formula & symmetry & system & theory & remark & result \\
\hline
Ag (elemental silver) & - & film, in (111) orientation,, about 7 Å thick, with iron in place of the outermost silver & WC & - & electronic DOS in a window of about ±0.2 eV centered on the Fermi energy 1.687 states/eV per atom; degree of spin polarisation around E$_{F}$ -79.14 %; largest on-site spin moment 3.147 μB \\
PdAu & R-3m & (11-20) surface, 8.5 Å film & GGA-PBEsol & - & electronic DOS in a window of about ±0.2 eV centered on the Fermi energy 1.033 states/eV per atom \\
D0a TaNi$_{3}$ & - & (100) surface plane, 8.5 Å thick layer & optB88-vdW & - & electronic DOS in a window of about ±0.2 eV centered on the Fermi energy 0.707 states/eV per atom \\
1T-PtSSe & - & 2D slab, N = 3 layers & PBE+D3(BJ) & doubtful & electronic DOS in a window of about ±0.2 eV centered on the Fermi energy 0.152 states/eV per atom \\
TiNbC$_{2}$ & R$\bar{3}$m & (10$\bar{1}$0) surface plane, 3.6 Å thick layer & DFT-LDA & - & electronic DOS in a window of about ±0.2 eV centered on the Fermi energy 0.385 states/eV per atom \\
YPb$_{3}$ & Pm$\bar{3}$m & (111) surface plane, 17.0 Å thick layer & GGA-PBE & doubtful & electronic DOS in a window of about ±0.2 eV centered on the Fermi energy 0.742 states/eV per atom \\
Ti$_{3}$N$_{2}$ & R$\bar{3}$c & (0001) surface plane, 4.8 Å thick layer & BLYP & - & electronic DOS in a window of about ±0.2 eV centered on the Fermi energy 0.954 states/eV per atom \\
InAs (indium(III) arsenide) & - & film, in (001) orientation,, thickness: approx. 14 Å & GGA-PBEsol & - & electronic DOS in a window of about ±0.2 eV centered on the Fermi energy 0.642 states/eV per atom \\
rutile vanadium(IV) oxide & P4$_{2}$/mnm & - & GGA-PBEsol & - & electronic DOS in a window of about ±0.2 eV centered on the Fermi energy 0.499 states/eV per atom; degree of spin polarisation around E$_{F}$ 86.74 %; largest on-site spin moment 1.001 μB \\
PtNi$_{2}$ & Immm & - & r²SCAN & - & electronic DOS in a window of about ±0.2 eV centered on the Fermi energy 1.119 states/eV per atom; average band velocity magnitude at E$_{F}$ 3.288 10⁵ m/s; degree of spin polarisation around E$_{F}$ -74.29 %; largest on-site spin moment 0.885 μB \\
VSSe & P6$_{3}$mc & 2D slab, N = 4 layers & DFT-LDA & - & electronic DOS in a window of about ±0.2 eV centered on the Fermi energy 0.777 states/eV per atom; degree of spin polarisation around E$_{F}$ -12.63 %; largest on-site spin moment 0.598 μB \\
ZrCuSiAs & P4/nmm & (100) surface, 7.3 Å film & GGA-PBEsol & - & electronic DOS in a window of about ±0.2 eV centered on the Fermi energy 0.514 states/eV per atom \\
ZrN (zirconium mononitride) & P6$_{3}$/mmc & - & r²SCAN & - & electronic DOS in a window of about ±0.2 eV centered on the Fermi energy 0.284 states/eV per atom \\
VSnS$_{3}$Se & P2$_{1}$/m & 2D slab, layer count 1 & DFT-LDA & - & electronic DOS in a window of about ±0.2 eV centered on the Fermi energy 0.533 states/eV per atom; degree of spin polarisation around E$_{F}$ 12.52 %; largest on-site spin moment 0.408 μB \\
Ba$_{2}$N (dibarium nitride) & R$\bar{3}$m & (11$\bar{2}$0) surface plane, 7.9 Å thick layer & r²SCAN & - & electronic DOS in a window of about ±0.2 eV centered on the Fermi energy 0.457 states/eV per atom \\
EuB$_{6}$ (europium hexaboride) & Pm$\bar{3}$m & - & PBE+D3(BJ)+U & doubtful & electronic DOS in a window of about ±0.2 eV centered on the Fermi energy 0.069 states/eV per atom; degree of spin polarisation around E$_{F}$ 56.60 % \\